Task: estimate the r²SCAN+SOC result for Sb4AlN3As2 (Cm, monoclinic).
Answer: calculated E_gap 0.00 eV

Task: estimate the HSE06 result for Al9In3N2 (P-3m1, trigonal).
Answer: calculated E_gap 0.00 eV

Task: estimate the SCAN0 result for disodium cyanamide (Na2CN2) (C2/m, monoclinic) (+2% (001) biaxial strain).
Answer: calculated smallest valence-to-conduction band gap at the same k-point 5.416 eV

Q: What does r2SCAN give for Ti3InN (Pm-3m) (+2.4% biaxial strain in the (111) plane, other dimensions held)?
A: The mean nearest-neighbor separation is 2.299 angstrom, the shortest Ti–X distance (X in the first shell) is 2.128 angstrom and the distance from titanium to the furthest atom in its first coordination sphere is 2.128 angstrom.

Task: estimate the r²SCAN+D3(BJ) result for PO2 (P21/c).
Answer: electron effective mass m* 1.17 m₀

Task: estimate the PET-OMat-S (machine-learned potential) result for Ba2PbS3 (P-3m1) (P3m1 order with 17% unlike pairs).
Answer: relative energy vs. the P-3m1 ordering with 33% heteroatomic pairs 0.562 meV per atom

Task: estimate the r2SCAN result for In4SeS (Amm2, orthorhombic) (+0.5% (001) biaxial strain).
Answer: density of states within about 0.2 eV of the Fermi energy 0.209 states/eV per atom, energy relative to the unstrained structure 0.264 meV per atom and half-trace of the in-plane stress tensor (compression negative) 0.312 GPa

Task: estimate the r2SCAN result for Zr4TiIn5 (P4/mmm).
Answer: theoretical density 7.670 g/cm³, mean nearest-neighbor separation 3.078 angstrom, length of lattice vector a 3.112 angstrom, lattice constant c 22.07 angstrom and average first-shell bond length around the In site 3.194 angstrom

Task: estimate the PBEsol+DMFT result for FeGeO2 (P4/nmm, tetragonal) (at the lattice parameters of SnGeO2).
Answer: largest screened d-shell local moment in the paramagnetic phase 3.818 μ_B and largest unscreened (instantaneous) d-shell local moment 3.850 μ_B

Q: What does PBEsol+DMFT give for FeMnCo2Pd8 (P-31m, trigonal)?
A: The largest screened d-shell local moment in the paramagnetic phase is 4.094 μ_B and the largest unscreened (instantaneous) d-shell local moment is 4.172 μ_B.

Q: What does r2SCAN give for CoNi2In3 (P-3m1, trigonal) (remark: doubtful)?
A: The volume per atom is 15.3 Å³ per atom.

Q: What does PET-OMat-S (machine-learned potential) give for MgPd4Zn4 (I4/mmm, tetragonal) (remark: without LO-TO splitting)?
A: The highest-frequency Γ mode without LO–TO splitting is 302 cm^-1.